An N atom (in C2H9N2Si; bonded to 2 H and Si; accepting an H bond from O, donating an H bond to O) of the adsorbed product of the step O-SiH(NMe2)2* + NH3 → O-SiH(NH2)(NMe2)* + HNMe2 (earlier: SiH(NMe2)3 binds at O-H and loses NMe2 as HNMe2) on α-cristobalite SiO2(101) surface with 4.9 single silanol groups per nm² (adsorption density 0.61 nm⁻²) was studied in r2SCAN on r2SCAN+rVV10 geometries (remark: the product may have lower forms), where its net Bader charge of the nitrogen atom in the ground state equals -1.63 e, its Bader atomic charge q(N) in the core-hole final state, hole charge counted equals -1.38 e and its adsorbate's uptake of Bader electrons in response to core ionisation (overstates the charge transfer) equals 0.14.

The (Ag_Zn + S_O) complex in wurtzite zinc oxide (P63mc, no. 186) (charge 0, nearly C3v symmetry, local vibrational mode: the highest of 3, mainly a stretch of Ag-S, in a phonon gap) was studied in PBEsol at r2SCAN's lattice (remark: its lab check passed, but had no case like this), where its harmonic frequency ω equals 347 cm⁻¹.

Within r²SCAN, Te on As's site next to a vacancy of As in CuAu-I ordered InGaAs2 (P-4m2) (In and Ga in alternate (001) planes (the real alloy is mostly random), charge +2, atom: Te with 2 Ga at 2.71 to 2.75 Å and 2 In at 2.83 to 2.93 Å, part of the defect) is found to have a net Bader charge on Te in the ground state of -0.54 e.

The etch step *ZrBr + HBr(g) → *ZrBr-Br + H (on 1 O), where Br is shared with Zr (HBr splitting its H-Br bond; once the site has reacted with 1 HBr) on clean (001) face of ZrO2 in the monoclinic phase (1.07 nm² supercell) was studied in r2SCAN+rVV10 (remark: not checked against measurements; a lower path may exist; the saddle may be that of another motion; the surface is metastable, as it has a lower form), where its E_act (adsorbed reactants → TS) equals 0.22 eV, its E(TS) − E(separated reactants) equals -0.29 eV, its activation energy of the reverse reaction equals 1.07 eV and its overall energy barrier (largest rise from any state to a later one) equals 0.22 eV.